First-principles data

According to LDA, a sheet of HfSnPtS6 (P312) (1 layer) has a conduction band minimum below the vacuum level of 5.2 eV.

At the LAK level, I6 Pd1 Rb2 (101) (I4/m) (slab thickness = 12.7 Å) shows a conduction band minimum below the vacuum level of 5.1 eV.

According to r2SCAN+rVV10, a v_Cd× center in a sheet of Cd1 I2 (calculated in a cell of 36 atoms) has a conduction band minimum below the vacuum level of 6.6 eV.

At the GGA-PBEsol level, Cu1 Gd1 O1 Se1 (100) (P4/nmm) (slab thickness = 7.8 Å) shows a conduction band minimum below the vacuum level of 2.9 eV.

According to BEEF-vdW, the (001) surface of NaScGe2O6 (C2/c) (5.3 Å film) has a conduction band minimum below the vacuum level of 4.0 eV.

According to r²SCAN, Bi1 O4 P1 (100) (Cmcm) (slab thickness = 10.5 Å) has a conduction band minimum below the vacuum level of 3.9 eV.

At the rVV10 level, a two-dimensional crystal of H1 Nb1 Po2 (R3m) (number of layers: 2) shows a conduction band minimum below the vacuum level of 3.8 eV.

According to mBEEF, a thin (010)-oriented layer of Al2 As3 B1 (around 11 Å in thickness, indices relative to the ordered structure's axes) has a conduction band minimum below the vacuum level of 4.0 eV.